zinc-blende carborundum, carbon–silicon divacancy (V(C)–V(Si)), 3C polytype, charge +1, spin 3/2, about C3v symmetry, nucleus: C with 3 Si at 1.84 to 1.85 Å, with the most spin, mean of 3 alike / hybrid DFT (HSE06) (remark: a state with opposed spins is lower; not HSE06's ground state) / isotropic ¹³C hyperfine coupling constant: 35.7 MHz / anisotropic ¹³C HFC A_aniso (A∥ = A_iso + 2A_aniso): 21.4 MHz / net spin within the atom's Voronoi cell: 0.771 electrons / site-projected net spin of s character (PAW sphere): 0.028 electrons / p-orbital spin population in the atom's PAW sphere: 0.363 electrons